amorphous InGaZnO4 bearing 6.9 OH groups per square nanometer, O atom (bonded to 2 H, and to Ga of the surface; donating an H bond to O) of intact adsorbed H2O, adsorption density 0.86 nm⁻²
functional: r2SCAN ΔSCF on r2SCAN+rVV10 geometries
remark: not checked against measurements; one small patch, and a learned potential made the glass; the surface is metastable, as it has a lower form
oxygen 1s core-electron binding energy shift (ΔCEBE) from O bonded to 2 H in gaseous H2O: -2.17 eV
O 1s initial-state shift vs. O bound to 2 H in H2O(g): 0.42 eV
final-state contribution to the O 1s core-level shift relative to O bonded to 2 H in gas-phase H2O: -2.59 eV